Simulation summary

CAN-type AlAsO4 with Zn and a proton by PBE-D3 => magnitude of the NH3 adsorption energy 91.0 kJ mol⁻¹, magnitude of the H2O adsorption energy 42.1 kJ mol⁻¹, magnitude of the PH3 adsorption energy 40.2 kJ mol⁻¹, limiting pore diameter 4.8 Å